Calculations on Ba2LuPO6 (space group Fm-3m) (+0.8% biaxial strain in the (001) plane) with PET-MAD-S 1.6 (machine-learned potential) (remark: without LO-TO splitting) yield a maximum zone-center phonon frequency (no LO-TO splitting) of 748 cm^-1.

Calculations on Ba4SSe3 (space group Cmmm) (+2.4% biaxial strain in the (100) plane) with DFT (PBEsol) yield an E_strain of 9.141 meV per atom and a mean in-plane stress σ∥ (positive = tensile) of 1.729 GPa.

With DFT-LDA, we obtain for Sr2AsBr (space group R-3m) (+1.2% biaxial strain in the (0001) plane) a theoretical energy band gap of 1.13 eV.

With r2SCAN+D3(BJ), we obtain for LiAlS2O8 (space group C2/m) (remark: without LO-TO splitting) a maximum zone-center phonon frequency (no LO-TO splitting) of 1337 cm^-1.